ordered MoAs0.5P0.5 (space group P-6m2), at the lattice parameters of Ta2AsP by r2SCAN meta-GGA -> resistivity times mean free path, ρλ (in the basal plane) 14.18 10⁻¹⁶ Ω m², resistivity times mean free path, ρλ (along c) 9.674 10⁻¹⁶ Ω m²
body-centered cubic elemental rubidium, ε_biax = +2.4% in the (111) plane, all other strains zero by vdW-DF-cx -> resistivity times mean free path, ρλ (in the basal plane) 22.60 10⁻¹⁶ Ω m², resistivity times mean free path, ρλ (along c) 22.79 10⁻¹⁶ Ω m², energy relative to the unstrained cell 3.854 meV/atom, mean in-plane stress, positive in tension 0.359 GPa
MoTaW2 (space group P4/mmm) by r2SCAN meta-GGA -> resistivity times mean free path, ρλ (in the basal plane) 10.74 10⁻¹⁶ Ω m², resistivity times mean free path, ρλ (along c) 10.13 10⁻¹⁶ Ω m², Poisson's ratio (Hill average) 0.306, longitudinal speed of sound in a polycrystal 5.198 km/s, transverse speed of sound in a polycrystal 2.750 km/s, elastic Debye temperature 361.2 K
SiTaW (space group P3m1) by DFT (PBEsol) -> resistivity times mean free path, ρλ (in the basal plane) 11.97 10⁻¹⁶ Ω m², resistivity times mean free path, ρλ (along c) 8.910 10⁻¹⁶ Ω m²
B2 YZn (space group Pm-3m), uniaxial [001] strain of +3% by r2SCAN meta-GGA -> resistivity times mean free path, ρλ (in the basal plane) 12.81 10⁻¹⁶ Ω m², resistivity times mean free path, ρλ (along c) 10.71 10⁻¹⁶ Ω m², energy relative to the unstrained cell 3.624 meV/atom, uniaxial stress, positive in tension 1.742 GPa
RhRu (space group P-3m1) by r2SCAN meta-GGA -> resistivity times mean free path, ρλ (in the basal plane) 4.414 10⁻¹⁶ Ω m², resistivity times mean free path, ρλ (along c) 6.407 10⁻¹⁶ Ω m²
C2TaV (space group P-6m2), at the lattice parameters of TaNbC2 by DFT (PBEsol) -> resistivity times mean free path, ρλ (in the basal plane) 11.84 10⁻¹⁶ Ω m², resistivity times mean free path, ρλ (along c) 6.172 10⁻¹⁶ Ω m²
AuCu3-type YIn3 (space group Pm-3m), -0.5% biaxial strain in the (001) plane by DFT (PBEsol) -> resistivity times mean free path, ρλ (in the basal plane) 10.66 10⁻¹⁶ Ω m², resistivity times mean free path, ρλ (along c) 11.17 10⁻¹⁶ Ω m², energy relative to the unstrained cell 0.531 meV/atom, mean in-plane stress, positive in tension -0.678 GPa
WVN2 (space group P-6m2) by r2SCAN meta-GGA -> resistivity times mean free path, ρλ (in the basal plane) 8.345 10⁻¹⁶ Ω m², resistivity times mean free path, ρλ (along c) 7.128 10⁻¹⁶ Ω m²
Ba (space group Im-3m), +1.2% uniaxial strain along [111] by DFT (PBEsol) -> resistivity times mean free path, ρλ (in the basal plane) 23.66 10⁻¹⁶ Ω m², resistivity times mean free path, ρλ (along c) 22.77 10⁻¹⁶ Ω m², energy relative to the unstrained cell 0.624 meV/atom, uniaxial stress, positive in tension 0.283 GPa
CMoTi (space group P3m1) by r2SCAN meta-GGA -> resistivity times mean free path, ρλ (in the basal plane) 36.81 10⁻¹⁶ Ω m², resistivity times mean free path, ρλ (along c) 29.44 10⁻¹⁶ Ω m²
AuGa2 (space group Fm-3m), +1.2% uniaxial strain along [001] by DFT (PBEsol) -> resistivity times mean free path, ρλ (in the basal plane) 10.47 10⁻¹⁶ Ω m², resistivity times mean free path, ρλ (along c) 9.739 10⁻¹⁶ Ω m², energy relative to the unstrained cell 0.078 meV/atom, uniaxial stress, positive in tension 0.230 GPa
AuHf2 (space group I4/mmm), (001)-plane biaxial strain: +1.6% by DFT (PBEsol) -> resistivity times mean free path, ρλ (in the basal plane) 19.52 10⁻¹⁶ Ω m², resistivity times mean free path, ρλ (along c) 23.72 10⁻¹⁶ Ω m², energy relative to the unstrained cell 4.534 meV/atom, mean in-plane stress, positive in tension 2.176 GPa
VWN (space group P4/nmm) by DFT (PBEsol) -> resistivity times mean free path, ρλ (in the basal plane) 5.885 10⁻¹⁶ Ω m², resistivity times mean free path, ρλ (along c) 47.67 10⁻¹⁶ Ω m², Poisson's ratio (Hill average) 0.286, longitudinal speed of sound in a polycrystal 6.537 km/s, transverse speed of sound in a polycrystal 3.579 km/s, elastic Debye temperature 536.3 K
Hf2Pd (space group I4/mmm), (001)-plane biaxial strain: +0.5% by DFT (PBEsol) -> resistivity times mean free path, ρλ (in the basal plane) 12.11 10⁻¹⁶ Ω m², resistivity times mean free path, ρλ (along c) 12.59 10⁻¹⁶ Ω m², energy relative to the unstrained cell 0.482 meV/atom, mean in-plane stress, positive in tension 0.900 GPa
PtRu2 (space group P-3m1) by DFT (PBEsol) -> resistivity times mean free path, ρλ (in the basal plane) 3.866 10⁻¹⁶ Ω m², resistivity times mean free path, ρλ (along c) 8.274 10⁻¹⁶ Ω m²
GaRu2Ta3 (space group P4/mmm) by r2SCAN meta-GGA -> resistivity times mean free path, ρλ (in the basal plane) 10.37 10⁻¹⁶ Ω m², resistivity times mean free path, ρλ (along c) 36.19 10⁻¹⁶ Ω m², Poisson's ratio (Hill average) 0.330, longitudinal speed of sound in a polycrystal 4.711 km/s, transverse speed of sound in a polycrystal 2.371 km/s, elastic Debye temperature 313.2 K
beta-elemental tin (space group I4_1/amd), P = 6 GPa by DFT (PBE) -> resistivity times mean free path, ρλ (in the basal plane) 7.641 10⁻¹⁶ Ω m², resistivity times mean free path, ρλ (along c) 8.895 10⁻¹⁶ Ω m²
NiAs-type CuSn (space group P6_3/mmc), (0001)-plane biaxial strain: -2.4% by DFT (PBEsol) -> resistivity times mean free path, ρλ (in the basal plane) 8.223 10⁻¹⁶ Ω m², resistivity times mean free path, ρλ (along c) 10.49 10⁻¹⁶ Ω m², energy relative to the unstrained cell 13.06 meV/atom, mean in-plane stress, positive in tension -4.614 GPa
hexagonal close-packed lutecium by r2SCAN meta-GGA -> resistivity times mean free path, ρλ (in the basal plane) 15.39 10⁻¹⁶ Ω m², resistivity times mean free path, ρλ (along c) 6.023 10⁻¹⁶ Ω m²
AlB2-type ScB2 (space group P6/mmm) by r2SCAN+D3(BJ) -> resistivity times mean free path, ρλ (in the basal plane) 9.870 10⁻¹⁶ Ω m², resistivity times mean free path, ρλ (along c) 12.10 10⁻¹⁶ Ω m²
MoP (space group P-6m2) by DFT (PBEsol) -> resistivity times mean free path, ρλ (in the basal plane) 12.43 10⁻¹⁶ Ω m², resistivity times mean free path, ρλ (along c) 8.893 10⁻¹⁶ Ω m²
rock-salt titanium(III) nitride (space group Fm-3m), uniaxial [001] strain of +3.6% by DFT (PBE) -> resistivity times mean free path, ρλ (in the basal plane) 5.997 10⁻¹⁶ Ω m², resistivity times mean free path, ρλ (along c) 6.325 10⁻¹⁶ Ω m², energy relative to the unstrained cell 18.56 meV/atom, uniaxial stress, positive in tension 15.76 GPa
δ′-niobium(III) nitride (space group P6_3/mmc), (0001)-plane biaxial strain: -1% by DFT (PBEsol) -> resistivity times mean free path, ρλ (in the basal plane) 24.99 10⁻¹⁶ Ω m², resistivity times mean free path, ρλ (along c) 17.20 10⁻¹⁶ Ω m², energy relative to the unstrained cell 4.957 meV/atom, mean in-plane stress, positive in tension -7.719 GPa
rock-salt tantalum(IV) carbide (space group Fm-3m), (001)-plane biaxial strain: +0.5% by DFT (PBEsol) -> resistivity times mean free path, ρλ (in the basal plane) 6.928 10⁻¹⁶ Ω m², resistivity times mean free path, ρλ (along c) 7.007 10⁻¹⁶ Ω m², energy relative to the unstrained cell 1.520 meV/atom, mean in-plane stress, positive in tension 4.379 GPa
bcc elemental tantalum, ε_biax = +1% in the (001) plane, all other strains zero by DFT (PBE) -> resistivity times mean free path, ρλ (in the basal plane) 4.265 10⁻¹⁶ Ω m², resistivity times mean free path, ρλ (along c) 4.170 10⁻¹⁶ Ω m²
Li (elemental lithium) (space group Im-3m), (001)-plane biaxial strain: -4.5% by DFT (PBEsol) -> resistivity times mean free path, ρλ (in the basal plane) 9.424 10⁻¹⁶ Ω m², resistivity times mean free path, ρλ (along c) 9.460 10⁻¹⁶ Ω m², energy relative to the unstrained cell 0.047 meV/atom, mean in-plane stress, positive in tension 0.152 GPa
fcc Ir (space group Fm-3m), -3% biaxial strain in the (001) plane by optB86b-vdW -> resistivity times mean free path, ρλ (in the basal plane) 3.783 10⁻¹⁶ Ω m², resistivity times mean free path, ρλ (along c) 3.267 10⁻¹⁶ Ω m², energy relative to the unstrained cell 59.57 meV/atom, mean in-plane stress, positive in tension -23.12 GPa
AlNbRu2 (space group P4/mmm) by r2SCAN meta-GGA -> resistivity times mean free path, ρλ (in the basal plane) 16.66 10⁻¹⁶ Ω m², resistivity times mean free path, ρλ (along c) 36.55 10⁻¹⁶ Ω m²
Al2Mo (space group P4/mmm) by DFT (PBEsol) -> resistivity times mean free path, ρλ (in the basal plane) 14.93 10⁻¹⁶ Ω m², resistivity times mean free path, ρλ (along c) 16.55 10⁻¹⁶ Ω m²
Sc2C (discandium carbide) (space group R-3m), at the lattice parameters of Y2C by r2SCAN meta-GGA -> resistivity times mean free path, ρλ (in the basal plane) 12.19 10⁻¹⁶ Ω m², resistivity times mean free path, ρλ (along c) 97.92 10⁻¹⁶ Ω m²
CHfN2Ti2 (space group P3m1) by DFT (PBEsol) -> resistivity times mean free path, ρλ (in the basal plane) 8.578 10⁻¹⁶ Ω m², resistivity times mean free path, ρλ (along c) 10.52 10⁻¹⁶ Ω m², Poisson's ratio (Hill average) 0.218, longitudinal speed of sound in a polycrystal 7.915 km/s, transverse speed of sound in a polycrystal 4.752 km/s, elastic Debye temperature 720.1 K